Calculated properties

[AM05] Ru2CoAl2 (I4/mmm): DOS within ~0.2 eV of EF = 0.855 states/eV per atom, DOS spin polarization near EF = -30.62 %, largest atomic spin magnetic moment = 1.903 μB
[vdW-DF-cx+SOC] tetragonal Fe4Pd4Pt5 (I4/m): DOS within ~0.4 eV of EF = 0.922 states/eV per atom, largest atomic spin magnetic moment = 3.016 μB, magnitude of the largest atomic orbital magnetic moment = 0.064 μB
[r2SCAN+D3(BJ)] trigonal Ga5Al3Te3Se5 (P3m1), at a pressure of 2 GPa: atomic volume = 25.3 Å³ per atom
[HSE06] hexagonal PbRhO3 (P63/mmc), at the lattice parameters of BaRhO3: DOS within ~0.2 eV of EF = 0.408 states/eV per atom
[MACE-MPA-0 (machine-learned potential)] tetragonal KNa2AsO4 (I-42m): frequency of the lowest Γ-point optical mode (negative values denote imaginary frequencies) = 85.09 cm^-1
[HSE06] In2S3 (R-3c), +1.8% shear strain between [11-20] and [1-100]: conduction-band effective mass = 0.11 m_e
[r²SCAN] rhombohedral Mn3WO6 (R-3), ε_[11-20] = -0.5%, uniaxial (remark: not the ground state; doubtful): conduction-band effective mass = 1.84 m_e
[HSE06] cubic CePt4In (F-43m), biaxially strained by -1% in the (001) plane (remark: doubtful: the average over energy may be far from the value at the Fermi level itself, and can even change the other way): DOS within ~0.2 eV of EF = 0.539 states/eV per atom
[HSE06] trigonal V5Mo4 (P-3m1): atomic volume = 13.9 Å³ per atom
[r²SCAN] La6TiNbBi10 (P-31m), +0.5% biaxial strain in the (0001) plane: atomic volume = 30.2 Å³ per atom
[PBEsol] coesite (SiO2): onset of the high-absorption region (α ≥ 10/μm) = 7.443 eV, reflectance (589 nm) = 6.157 %, index of refraction n for 589 nm light = 1.660, optical constant k at λ = 589 nm = 0.000, index of refraction n for 193 nm light = 1.898, optical constant k at λ = 193 nm = 0.003; vs expt.: refractive index 1.599 (coesite, monoclinic, at 589 nm)
[TM] tetragonal Fe6PtPdNi2 (P4mm): net magnetization = 1.85 μB per atom